threefold-coordinated Si with two O and one Si neighbours and an unpaired dangling bond, near the SiO$_2$/Si(110) interface, 1.4 Å into the amorphous SiO2 from interface 1, total charge 0, reaction: among the atoms of Si• + H2S, a step that breaks S-H and forms Si-H; RPBE (remark: one path at one site in one model; the reactants have a lower arrangement; the products have a lower arrangement; not checked against measurements); ΔE = E$_{final}$ − E$_{initial}$: -0.14 eV
aqueous silicon–silicon bond oxidation in the Si(OH)$_3$–SiH$_2$F cluster model of Si with peracetic acid as the oxidizer, 3 further explicit waters, etchant at 1 mol/L, multistep oxidation; r2SCAN-D4/SMD//B3LYP-D4 (remark: this method missed its lab check; in ωB97M-V/SMD it lies below a neighboring minimum, so is no barrier from that side); free energy of TS1 (Si–O formation with H transfer) relative to the isolated reactants at 25 °C: 16.5 kJ mol⁻¹
gaseous ScCl3(NCMe), name: (acetonitrile)trichloroscandium; B2GP-PLYP-D3(BJ)//ωB97X-D3(BJ) (remark: not checked against measurements); adiabatic electron affinity including structural rearrangement of the anion: 1.37 eV; VDE of the anion after isomerisation: 3.25 eV
Si(110) surface with each topmost Si atom bonded to one H atom, etch step (*Si)(*SiH)2Si(NH2) + HCl(g) → (*Si)(*SiH)SiCl(NH2) + *SiH2 (HCl breaking the Si-Si chain bond), 1.25 nm² cell; HSE06-D3(BJ)//r2SCAN+rVV10 (remark: its k-points omit Γ, so the gap may be too wide); theoretical E$_{gap}$ (thin slab, incl. surface states, before reaction): 2.50 eV; E$_{HOMO}$ − E$_{vac}$ of the slab before reaction: -5.48 eV; energy of the lowest unoccupied state of the initial slab, referenced to vacuum: -2.98 eV; theoretical thin-slab energy gap at the reaction saddle point, taking surface states into account: 2.46 eV; theoretical electronic gap of the thin slab model with surface-bound products, counting surface states: 2.37 eV
BN in F-43m, Pd on B's site; r2SCAN (remark: the spin is unsure); local magnetic moment on the Pd atom in charge state 0, within its PAW sphere: 1.30 Bohr magnetons; local magnetic moment on the Pd atom in charge state -1, within its PAW sphere: 0.95 Bohr magnetons; local magnetic moment on the Pd atom in charge state -2, within its PAW sphere: 0.51 Bohr magnetons
θ-Al$_2$O$_3$, Al-site vacancy next to N on the O site, charge 0, spin 1, on the Al site with 4 O at a mean 1.77 Å and the O site with 3 Al at a mean 1.83 Å, about Cs symmetry, nucleus: O with 4 Al at 1.79 to 2.02 Å, 3.2 Å from the atom with the most spin; HSE06; ¹⁷O A-tensor eigenvalue of smallest magnitude: -4.80 MHz; ¹⁷O A-tensor eigenvalue of intermediate magnitude: -4.99 MHz; oxygen-17 hyperfine interaction tensor eigenvalue farthest from zero: -8.19 MHz; core correction A$_{1c}$ to the ¹⁷O Fermi-contact hyperfine coupling: 0.70 MHz
vacuum-separated Hf$_{0.5}$Zr$_{0.5}$O$_2$ (111) slab containing 6 cation planes and constructed from the non-centrosymmetric orthorhombic structure (space group Pca2_1), polar axis c, Hf and Zr in alternate planes, with 1 × (OH⁻ added on the positive face and H⁺ added on the negative face), doped with 1 Si for Hf per 45 Å² cell, dopants in the outermost cation layer at the polarization's negative face; LDA on r2SCAN+rVV10 geometries (remark: not checked against measurements; includes a lasting rearrangement of the host); solution energy with α-cristobalite consumed and monoclinic HfO$_2$ released: 0.403 eV per Si
gas-phase reaction Fe(CO)4(CNMe) → Fe(CO)4 + CNMe, CNMe: methyl isocyanide; a collision-limit estimate on PBE0-D3(BJ) (remark: not checked against measurements; a ground state's spin is unsure); log10 of the upper limit to the high-pressure-limit rate constant (s⁻¹) at 200 °C: -0.4
polar orthorhombic (Pca21) HfO2 with La on 12.5% of the cation sites and compensating vacancies on 3.12% of the O sites, with the dopants filling adjacent cation planes in turn, normal to the polar phase's c axis, stress-free, Hf28La4O62 cell, lowest unconstrained path found for polarization reversal in 32 formula units; r2SCAN+rVV10 (remark: not checked against measurements; the polar phase is strongly distorted); ΔE$_{sw}$ (switching barrier): 104.8 meV per formula unit
a-In$_2$O$_3$, one He atom, at one cell's lowest site, centred 2.28 Å from the nearest atom of the undisturbed glass, closest contact He to In 2.36 Å; r2SCAN+rVV10 (remark: not checked against measurements; a learned potential made the glass); E(host + dissolved gas) − E(host) − E(free gas): 0.45 eV; ZPE correction to E$_{sol}$: 0.07 eV
non-crystalline SiOₓ of composition x = 1.5 (Si$_{44}$O$_{66}$ cell), reaction Si-O + H2 → Si-H + H-O of one molecule with one Si-O bond, at one 1.62 Å bond picked as typical, with the attacked Si bonded to 3 O and 1 Si, and the leaving O to 2 Si at an angle of 148° to the bond, in the product; r2SCAN+rVV10 (remark: the glass is a bond-switching model); partial charge of the attacked silicon from Bader analysis: 2.49 e; net atomic charge of the leaving O from Bader analysis: -1.46 e; net atomic charge of the molecule's attacking H from Bader analysis: -0.64 e; Bader charge on the transferred H atom: 0.65 e
the second intermediate in the aqueous oxidation of the Ga-Sb bond of Ga(OH)2(H2O)-SbH2 (a cluster model of GaSb) by Br2, 3 further explicit waters, etchant at 1 mol/L, multistep oxidation; at this point: with the bond whole and no new group other than water on the metal after the oxidant has split; B3LYP-D4/C-PCM; internuclear distance of the scissile Ga–Sb bond to the leaving group: 2.741 Å
clean (10$\bar{1}$0) surface of wurtzite ZnO, O atom (bonded to H and C; donating an H bond to O) of intact adsorbed HCOOH, coverage 0.75 per nm²; r2SCAN+rVV10 (remark: at best metastable, as a reacted form is lower); interatomic distance between bonded O and H atoms: 0.98 Å; interatomic distance between bonded O and C atoms: 1.46 Å; H···O hydrogen-bond length (as donor): 2.18 Å; Δz above the uppermost heavy atom of the adsorbate-free surface: 1.7 Å
bilayer of α-In2Se3-type In2Te3 (fourfold side down) on α-In2Se3-type In2Te3 (fourfold side up) sliding from AcBbA BaAcB to AcBbA CbBaC stacking, sites lettered from the bottom, anions in capitals; r2SCAN+rVV10 (remark: not checked against measurements; a change to the β form may be easier than sliding); sliding barrier (out of AcBbA CbBaC stacking): 25.81 meV per unit cell; sliding barrier per area (out of AcBbA CbBaC stacking): 1.594 meV/Å²; sliding barrier (out of AcBbA BaAcB stacking): 21.20 meV per unit cell
OsAl in Pm-3m, V migration by the vacancy mechanism, starting from V on Os's site and a vacancy of Os, whose lowest pair has V moved to Al's site; optB86b-vdW on r2SCAN geometries (remark: not checked against measurements; the host rearranges differently round the pair and the lone vacancy); binding energy of the solute–vacancy pair (positive values mean binding): 0.61 eV
CH$_2$-bridged OSG (SiCOH) with CH$_2$ at 25% of the bridging sites (modeled as Si$_{32}$C$_{16}$O$_{48}$H$_{32}$), reaction Si-O + CH3OH → Si-OCH3 + H-O of one molecule with one Si-O bond, at one 1.62 Å bond picked as typical, with the attacked Si bonded to 3 O and 1 C, and the leaving O to 2 Si at an angle of 143° to the bond; r2SCAN+rVV10 (remark: barely checked against measurements; the glass is a bond-switching model; probably about 0.2 eV too low, to judge by coupled cluster on molecules; a higher saddle may lie on the way); energy of the transition state with respect to the separated reactants (free molecule and glass): 1.68 eV; reaction barrier measured from the molecule's most stable state beside the bond: 2.28 eV
the reaction SiH3N(CH3)2* → SiH2N(CH3)2* + H* on Co/Si-terminated CoSi(100) precovered with 13.7 Si per nm², 1.17 nm² cell; rev-vdW-DF2; silicon-hydrogen distance in the activated complex (bond being broken): 1.80 Å; abs(ν$_{imag}$) at the TS, rigid slab: 74 cm^-1; net charge on the adsorbate at the saddle point (Bader partitioning): -0.61 e; ΔZPE‡ (forward): -0.12 eV
Tl-substituted SiGe (F-43m, 1.56% Tl occupancy on the Si site, 3.7×10²⁰ cm⁻³), ordered alloy, periodic array of neutral dopants, at the undoped r2SCAN lattice, no spin-orbit coupling; LAK on r2SCAN geometries (remark: the same calculation in HSE06 missed its lab check); theoretical E$_g$(doped) − E$_g$(undoped), taken between host-like band edges: -0.157 eV
a-Na$_2$Si$_2$O$_5$, over 5 cells of 108 atoms; r2SCAN+rVV10 (remark: a learned potential made the glass); density: 2.49 g/cm³
Pt diffusion along the coincidence-site-lattice interface between Rh(111) and O-terminated α-quartz SiO$_2$(0001), matched at 13:4 surface cells, rotated by 13.9°, SiO2 strained by -1.5% and -1.5%; RPBE (remark: the same calculation in r2SCAN missed its lab check; an idealized interface); Q ∥ [$\bar{1}$01] (incl. any defect formation): 2.19 eV; Q ∥ [1$\bar{2}$1] (incl. any defect formation): 2.19 eV; activation energy difference relative to bulk diffusion, along the easiest direction: -1.17 eV; activation energy of the triple product sδD_gb minus that of bulk diffusion (easiest direction): -1.34 eV
MgO in Fm-3m, Sn on Mg's site, net spin 1 μB at charge +1 and 0 μB at charge 0; HISS (remark: one charge is never the lowest (negative U); such values missed their lab check); energy released on relaxing charge state +1 from the equilibrium geometry of charge state 0 to its own: 1.49 eV; dimensionless Huang–Rhys coupling constant S for the defect relaxing in charge state +1 from its charge 0 geometry: 19; effective phonon energy at charge +1, +1/0 configuration coordinate: 75 meV; energy released on relaxing charge state 0 from the equilibrium geometry of charge state +1 to its own: 1.54 eV; dimensionless Huang–Rhys coupling constant S for the defect relaxing in charge state 0 from its charge +1 geometry: 19; effective phonon energy at charge 0, +1/0 configuration coordinate: 77 meV
Sb monomer at a close-packed step on Ag(100); transition-state theory on PBEsol with r2SCAN+rVV10's prefactor (remark: the same calculation in r2SCAN+rVV10 missed its lab check on barriers); Γ$_{hop}$ per path on the terrace at 25 °C: 0.037 s⁻¹; Γ$_{hop}$ per path on the terrace at 100 °C: 22 s⁻¹; Γ$_{hop}$ per path on the terrace at 250 °C: 31000 s⁻¹; Γ$_{hop}$ per path on the terrace at 400 °C: 1.8e+06 s⁻¹
a-HfO$_2$ (6.7 F/nm²), Si atom (bonded to N and 3 C; one of 2 alike) of intact adsorbed SiMe3(NHSiMe3), coverage 0.84 per nm²; r2SCAN ΔSCF on r2SCAN+rVV10 geometries (remark: its lab check passed, but had no case like this; one small patch, and a learned potential made the glass; the surface is metastable, as it has a lower form); Si 2p3/2 binding energy (referenced to the vacuum level of the adsorbate-free surface, calibrated to one measured line): 106.33 eV
amorphous oxide of In and Ga in the atomic ratio 3:1, O atom (bonded to 3 In; 3.93 Å from the defect) at interstitial H (charge -1; as a hydroxyl; nearest metals In at 2.5 Å, In at 2.5 Å, In at 2.8 Å, In at 3.0 Å and In at 3.3 Å); r2SCAN (remark: such values missed their lab check; a learned potential made the glass; it may ionize in a larger cell; metals trap two of the electrons, and in HSE06 such forms are almost never as stable as charge +1; includes a lasting rearrangement of the glass); C_Q(¹⁷O): 4.00 MHz; η (EFG): 0.46
hexagonal La$_2$O$_3$, Sr on the La site next to Si on the La site, in its lowest form at each charge; r2SCAN (remark: not checked against measurements); algebraically smallest eigenvalue of P$_{ij}$, the elastic dipole tensor, in the 0 charge state (positive if the crystal expands): -11.5 eV; intermediate eigenvalue of the elastic dipole tensor in charge state 0 (positive for lattice expansion): -10.3 eV; largest eigenvalue of the defect force-dipole tensor at charge 0 (positive when the defect expands the lattice): 2.6 eV
gas-phase protolysis Pt(CH3)2(cod) + PH3 → Pt(CH3)(PH2)(cod) + CH4, cod: 1,5-cyclooctadiene; r2SCAN-D4//ωB97X-D3(BJ) (remark: the same calculation in ωB97M-V missed its lab check on transition metals' reaction enthalpies); heat of reaction ΔH at 298 K: -91.0 kJ mol⁻¹
amorphous Ga2O3, H on metal at an O vacancy holding one H (charge -1; with two electrons trapped on metals); LAK on r2SCAN geometries (remark: such values missed their lab check, which had only other elements; a learned potential made the glass; some sites aren't minima in HSE06; some sites include a lasting rearrangement of the glass); average absolute value of C_Q(²H) across 27 sites: 0.079 MHz; magnitude of the ²H NQCC C_Q, lowest of 27 sites: 0.057 MHz; highest absolute value of C_Q(²H) across 27 sites: 0.105 MHz; ²H C_Q magnitude std. dev. (1σ, 27 sites): 0.012 MHz; size of the quadrupole coupling C_Q of ²H, mean over the 11 sites where it's bonded to 1 Ga: 0.083 MHz; size of the quadrupole coupling C_Q of ²H, mean over the 16 sites where it's bonded to 2 Ga: 0.077 MHz
WC in P$\bar{6}$m2, Zn diffusion by exchange with a vacancy, on W's site, paired with a vacancy of W; r2SCAN (remark: this method missed its lab check); Q at fixed vacancy concentration: 2.49 eV
AlN(10$\bar{1}$0) fully covered with Al–NH$_2$ and N–H groups (one adsorbate per top-layer Al or N), band of the rock of NH2 bonded to Al (mixed with the wag of NH2 bonded to Al; the higher in wavenumber of 2 such; one mode per cell) at the reacting site after the step N-H* + HfCl4 → N-HfCl3* + HCl, 0.9 nm² cell; HSE06-D3(BJ) (remark: not checked against measurements; this method's intensities are noisy here, and weak ones by twofold or more; the product may have lower forms); integrated IR absorption intensity per cell, polarised along the surface normal: 0.2 km/mol
a 3-layer stack of α-In2Se3-type In2S3 (fourfold side down) in AbBcA BcCaB CaAbC stacking, sites lettered from the bottom, anions in capitals; optB86b-vdW (remark: not checked against measurements); a (constrained to the monolayer lattice constant a$_{ML}$): 3.882 Å
amorphous In-Ga-Zn oxide (In:Ga:Zn = 5:1:3), O atom (neighbours In at 2.05 Å (which has 5 O), Zn at 2.05 Å (4 O), Zn at 2.06 Å (4 O), In at 2.16 Å (5 O); 2.5 Å from the defect) at an O vacancy (charge +2; the missing O was bonded to 2 In and 2 Zn; nearest metals In at 2.3 Å, In at 2.5 Å, Zn at 2.5 Å, Zn at 2.7 Å and Zn at 2.8 Å), 1 eV broadening, energy scale calibrated to ZnO's measured peak; r2SCAN with a full core hole (remark: such values missed their lab check; a learned potential made the glass; includes a lasting rearrangement of the glass); O K-edge absorption onset at a cross section of 0.25 Mb: 531.81 eV; O K-edge XAS intensity-weighted average energy (IWAE, 528–548 eV): 538.43 eV; position of the 1st of 3 absorption peaks at the O K edge: 533.1 eV; photon energy of O K-edge absorption peak 2 of 3: 534.5 eV; photon energy at the 3rd of 3 O K-edge absorption maxima: 539.8 eV
dissociation of adsorbed H$_2$ into 2 adsorbed H on Al/Ir-terminated IrAl(110) precovered with H at 11.7 atoms/nm², 1.02 nm² cell; rev-vdW-DF2 (remark: not checked against measurements); reaction energy with each species adsorbed separately: -0.89 eV